{"formula": "short-circuited TiN(111)/Al0.67Sc0.33N(0001)/TiN(111) capacitor with a wurtzite film and Ti-terminated electrodes", "case": "8 cation planes thick, ordered alloy with zigzag chains of the rarer cation, rock-salt TiN strained to fit the film, single domain, with Al in place of the metal of the electrode's first plane at its top interface, polarized away from the top interface", "xc": "RPBE on r2SCAN+rVV10 geometries", "remark": "not checked against measurements; the electrode is strained by up to 5.6%; an interface reacted", "shift of the top interface's electron barrier from the unmodified interface's [eV]": -0.17}
{"formula": "a shorted capacitor of polar (Pca21) Hf0.5Zr0.5O2 (111) between Ru(0001) electrodes", "case": "6 cation planes thick, ordered alloy, hcp Ru strained to fit the film, abrupt single-domain model, polarization counted from cubic fluorite, with W in place of the metal of the electrode's first plane at its top interface, polarized away from the top interface", "xc": "PBEsol on r2SCAN+rVV10 geometries", "remark": "not checked against measurements", "shift of the top interface's electron barrier from the unmodified interface's [eV]": -0.24}